Simulation summary

Within GGA-PBEsol, a calcium-on-lanthanum substitution in tetragonal MgLaPd2Ga in I-4m2, no. 119 (1 in 5) is found to have an average DOS within approximately ±0.4 eV of the Fermi level of 0.545 states/eV per atom.
Within HSE06, Nb substituting for Ta in Ta2Pt9Al in P4/mmm (1 in 4) is found to have an energy of substitution of 0.26 eV.
An iron-on-germanium substitution in hexagonal Ti5Ge3 in P63/mcm, no. 193 (1 in 12) was studied in r²SCAN, where its energy of substitution equals 2.58 eV.
cubic Cs2PbPdCl6 in Fm-3m, no. 225 was studied in PBEsol+DMFT, where its largest long-lived d-shell local moment in the paramagnetic state equals 1.448 μ_B and its instantaneous d-shell moment (maximum over sites) equals 1.582 μ_B.
Within r²SCAN, a neutral tin-on-hafnium antisite defect in tetragonal HfNi6Sn in P4/mmm, no. 123 (32-atom cell) is found to have an average DOS within approximately ±0.4 eV of the Fermi level of 0.619 states/eV per atom.
Within r²SCAN, tetragonal FeCo4Al3 in P4/mmm, no. 123 is found to have a heat of formation of -0.46 eV/atom.
Within HSE06, a neutral Pd-on-Cu antisite in Pd5Au2Cu in Pbam (32-atom cell, from the pure elements) (remark: doubtful: it includes the strain energy of another functional's geometry) is found to have a formation energy E_f of 0.42 eV.
Within r²SCAN, a (001) slab of monoclinic V5Al2 in C2/m, no. 12 (13.2 Å film) is found to have an average DOS within approximately ±0.2 eV of the Fermi level of 1.110 states/eV per atom.
A phosphorus-on-tellurium substitution in trigonal TaMo3Se7Te in P3m1, no. 156 (1 in 4) was studied in LDA (remark: doubtful: it includes the strain energy of another functional's geometry), where its energy of substitution equals 0.35 eV.
Within rVV10, a sheet of BiGaSnTe in R3m (1 layer) (remark: doubtful) is found to have an electron affinity χ of 4.15 eV.
Within HSE06, Ge substituting for Cu in delafossite LaCuO2 in R-3m (1 in 8) is found to have a computed largest eigenvalue gap in the neighborhood of the Fermi level of 1.081 eV, a computed energy separation between the highest filled and lowest empty states of 1.081 eV, a M_tot per cell of 1 μ_B and a maximum atom-resolved spin moment of 0.085 μ_B.
Within optB88-vdW, cubic Mg4LaY in F-43m, no. 216 is found to have an average DOS within approximately ±0.4 eV of the Fermi level of 1.032 states/eV per atom.
Within MS-PBEl, a neutral magnesium-on-tin antisite defect in monoclinic MgGa2SnN4 in Pm, no. 6 (32-atom cell) (remark: doubtful: the moment doesn't fit the electron count, so bands are partly filled on this k-mesh) is found to have a M_tot per cell of 1.835 μ_B and a maximum atom-resolved spin moment of 0.535 μ_B.
Within r²SCAN, an arsenic-on-sulfur substitution (next to 2 Cd and 2 Mg) in tetragonal Mg2CdZn2S5 in I-4m2, no. 119 (1 in 25) is found to have a M_tot per cell of 1 μ_B and a maximum atom-resolved spin moment of 0.374 μ_B.
Sn3Pt2S10 in C2/m was studied in r2SCAN+D3(BJ), where its mean spacing of neighbouring layers equals 5.821 angstrom.
Within GGA-PBEsol, an aluminum-on-germanium substitution (site 5 of 5) in rhombohedral Ge13Si in R3, no. 146 (1 in 52) (remark: doubtful) is found to have an energy of substitution of 0.32 eV.
Within r2SCAN+D3(BJ)-ATM, cubic Rb2TiF6 is found to have a computed largest eigenvalue gap in the neighborhood of the Fermi level of 5.654 eV and a computed energy separation between the highest filled and lowest empty states of 5.654 eV.
orthorhombic SrAgBi in Pnma, no. 62 was studied in r²SCAN (remark: doubtful: it includes the strain energy of another functional's geometry), where its heat of formation equals -0.70 eV/atom.
The (010) surface of NbCrTe5 in P21/m (5.7 Å film) was studied in HSE06, where its electron affinity χ equals 4.33 eV.
A (100) slab of tetragonal BaPd2Ag4 in I4/mmm, no. 139 (3.5 Å film) was studied in r2SCAN+SOC (remark: doubtful: it includes the strain energy of another functional's geometry), where its surface energy equals 1.08 J/m2.
Within HSE06, a (100) slab of orthorhombic Cd2HgSSe2 in Cmc21, no. 36 (12.8 Å film) is found to have a computed minimum direct band gap of 1.836 eV.
Within HSE06, a neutral Si vacancy in Sr5Si2As in I4/mcm (32-atom cell) is found to have an average DOS within approximately ±0.4 eV of the Fermi level of 0.333 states/eV per atom.
monoclinic In4NP2As in Cm, no. 8 was studied in GGA-PBEsol (remark: without LO-TO splitting), where its highest Γ-point phonon frequency equals 484 cm^-1.
A (010) slab of monoclinic SbGaS2Te in Cc, no. 9 (18.6 Å film) was studied in LDA, where its E_vac − E_VBM equals 5.32 eV.
Within BLYP, a (100) slab of tetragonal AlSb in P42/mnm, no. 136 (7.5 Å film) is found to have an electron affinity χ of 4.30 eV. Experimentally, AlSb (zincblende, F-43m) has an electron affinity of 3.65 eV.
Within r²SCAN, tetragonal ScTaAu8 in P4/m, no. 83 is found to have a V/N of 17.5 Å³ per atom.
Within rMS-RPBEl, a 2D slab of rhombohedral Pt3TeS4Se in R3, no. 146 (1 layer) (remark: doubtful) is found to have an electron affinity χ of 3.66 eV.
Within GGA-PBEsol, a (110) slab of tetragonal Mg4Sc3Ag in P4/mmm, no. 123 (12.3 Å film) is found to have an electron work function of 3.81 eV.
Within HSE06, Cl substituting for Se (site 4 of 4) in Ta2CrSe4Te2 in P3m1 (6.25% Cl) is found to have a maximum atom-resolved spin moment of 3.323 μ_B.
Within WC, rhombohedral Au3AgZn4 in R-3m, no. 166 (remark: doubtful: it includes the strain energy of another functional's geometry) is found to have a heat of formation of -0.21 eV/atom.
A tungsten-on-vanadium substitution (site 1 of 5) in monoclinic V11Ru in C2/m, no. 12 (1 in 22) was studied in SevenNet-l3i5 (machine-learned potential), where its energy of substitution equals -0.23 eV.
A 2D slab of Li2TeI6 was studied in r²SCAN, where its E_vac − E_VBM equals 6.61 eV.